DFT results

At the AM05 level, MgRuNi2C (P4/mmm) shows a formation energy of -0.1 eV per atom.
According to MS0, PbGaAlSe4 (P4/nbm) has a volume of 27 Å³ per atom.
According to PBEsol, WAl3 (P4/mmm) has a volume of 16 Å³ per atom.
According to evGW0@r2SCAN, SrCd2F6 (P-31m) has a computed band gap of 7.9 eV.
According to EAM (force field), L21 ZrPd2Al (remark: without LO-TO splitting) has a highest zone-center phonon frequency of 215 cm⁻¹.
According to LDA, Mg2CuSn (P4/mmm) (on the lattice of Mg2AuSn) has a computed band gap of 0.0 eV.
According to r2SCAN+rVV10, V4MoC4 (I4/m) has a volume of 10 Å³ per atom.
At the HSE06 level, BaAu2O4 (I41/a) (+2.4% uniaxial strain along [001], other dimensions held) shows a computed smallest direct gap of 2.938 eV.
At the HSE06 level, TiSiO4 (I41/a) shows a computed smallest direct gap of 4.223 eV.
At the r2SCAN+D3(BJ) level, TiCuB (Cmcm) shows a computed band gap of 0.0 eV.
At the r²SCAN level, Cd2Fe3Si (R-3m) shows a net magnetic moment of 1.3 μB per atom.
According to PBEsol, Nb3RuMo4 (P4/mmm) has a bulk modulus of 245 GPa.
At the HSE06+BSE level, Sr3AlO4F (I4/mcm) shows a refractive index at 589 nm with excitons of 1.879.
According to PBEsol, Cd4BeS5 (I-4m2) has a formation energy of -0.7 eV per atom.
According to r²SCAN, MnAl5 (P-62m) (+1.5% biaxial strain in the (0001) plane, other dimensions held) (remark: without LO-TO splitting) has a highest zone-center phonon frequency of 412 cm⁻¹.
At the PBEsol level, MgHfN2 (I41/amd) shows a volume of 11 Å³ per atom.
According to HSE06, Pd6In3Tl2Ga (Cmmm) has a computed band gap of 0.0 eV.
At the r²SCAN level, Sr2PdSe (R-3m) shows a volume of 31 Å³ per atom.
At the LDA level, Ti6AuAs2 (P-62m) shows a density of states within about 0.2 eV of the Fermi level of 0.703 states/eV per atom.
At the rVV10 level, HfPtS3Te (P3m1) shows a volume of 23 Å³ per atom.
At the PBEsol level, WRu3In2 (P4/mmm) shows a bulk modulus of 214 GPa.
At the PBEsol level, Pd2Ag2Al (I4/mmm) (+4.5% shear strain between [100] and [001]) shows a density of states within about 0.2 eV of the Fermi level of 0.273 states/eV per atom, an energy relative to the unstrained cell of 6.635 meV/atom and a shear stress of 3.186 GPa.
At the HSE06 level, Ga3AlAsP3 (Pm) shows a computed smallest direct gap of 2.123 eV.
According to PBEsol, ordered Cd0.25Hg0.25Zn0.5Te (R3m) has a computed band gap of 0.2 eV.